Calculated properties

Crystal & Symmetry & Method & Remark & Mixing energy relative to BaTiO3 and BaSnO3 in the Pm-3m structure [meV per atom] \\
\hline
Ba2TiSnO6 & Fm-3m & PBE & doubtful: it includes the strain energy of another functional's geometry & -8.415 \\